Calculated properties

Crystal	Symmetry	Method	Remark	Relative total energy (Fd-3m phase taken as zero) [meV atom⁻¹]
tin dioxide (SnO2)	P6_222, No. 180	GGA-PBE	-	-49.39
β-quartz GeO2	P6222	r²SCAN+D3(BJ)	doubtful: it includes the strain energy of another functional's geometry	-88.99